{"formula": "m-zirconium dioxide", "case": "O-site F neighboring O-site N (F(O)–N(O)), charge +1, spin 1/2, on the O site with 3 Zr at a mean 2.09 Å and the O site with 3 Zr at a mean 2.09 Å, about C1 symmetry, nucleus: Zr with 5 O at 2.05 to 2.22 Å, 1 N at 2.13 Å and 1 F at 2.35 Å, 2.13 Å from the atom with the most spin", "xc": "DD-PBE0 on HSE06 geometries", "remark": "this charge is never the stable one; the isotropic part lacks core polarization", "b(⁹¹Zr) (axial hf coupling, A∥ = a + 2b) [MHz]": -0.78}
{"formula": "HfZrO4", "sg": "Pc", "case": "La on Zr's site next to Y on Zr's site, polar orthorhombic phase, Hf and Zr in alternate (001) planes, charge -1, spin 1/2, about C1 symmetry, nucleus: Zr with 7 O at 2.05 to 2.21 Å, 3.11 Å from the atom with the most spin", "xc": "DD-PBE0 on HSE06 geometries", "remark": "this charge is never the stable one; the isotropic part lacks core polarization", "b(⁹¹Zr) (axial hf coupling, A∥ = a + 2b) [MHz]": 0.16}